Computed values

RuBe₃ [I4/mmm, No. 139], (211) slab
functional: r²SCAN
surface energy: 2.6 J m⁻²

LaSc₁₁Al₁₂N₂₄ [Pm, No. 6], (101̄) slab
functional: r²SCAN
surface energy: 1.7 J m⁻²

Hf₄NiGe₄ [Pnma, No. 62], (021) slab, ISPIN = 1
functional: GGA-PBEsol
surface energy: 1.6 J m⁻²

Hf4CN3 [R-3m], (01-18) surface
functional: r²SCAN
surface energy: 1.7 J m⁻²

Ag₂MgSiSe₄ [Pc, No. 7], (101) slab
functional: r²SCAN
surface energy: 0.4 J m⁻²

YRh₃ [P6₃/mmc, No. 194], (101̄1) slab
functional: r2SCAN+rVV10
surface energy: 2.3 J m⁻²

BaPbTi₂O₆ [Amm2, No. 38], (011) slab
functional: r²SCAN
remark: may be polar
surface energy: 1.1 J m⁻²

Mo₉NiSi₆ [I4̄2m, No. 121], (111) slab, ISPIN = 1
functional: r²SCAN
surface energy: 2.5 J m⁻²

Cu₂ZnGeSeS₃ [Cm, No. 8], (001) slab
functional: r²SCAN
surface energy: 0.5 J m⁻²

Zr₄GaC₂ [Cmcm, No. 63], (130) slab
functional: r²SCAN
surface energy: 1.8 J m⁻²

Lu₂ScNi₉ [R3m, No. 160], (011̄2) slab
functional: r²SCAN
surface energy: 2.1 J m⁻²

double perovskite Ba₂CaIrO₆, (210) slab
functional: r²SCAN
surface energy: 1.2 J m⁻²

CaAl₅ [P6/mmm, No. 191], (303̄1) slab
functional: r2SCAN+rVV10
surface energy: 1.0 J m⁻²

Hf5Hg3 [I4/mcm], (112) surface
functional: r²SCAN
surface energy: 1.6 J m⁻²

MgZn₂S₃ [Cmc2₁, No. 36], (100) slab
functional: r2SCAN+rVV10
surface energy: 0.6 J m⁻²

CuCdAlTe3 [I-42d], (105) surface
functional: r2SCAN+rVV10
surface energy: 0.5 J m⁻²